With DFT (r2SCAN), we obtain for tetragonal Mg2SnSiN4 [I-42m, #121] (under 2 GPa pressure) (remark: without LO-TO splitting) a highest optical phonon frequency at Γ of 792 cm⁻¹.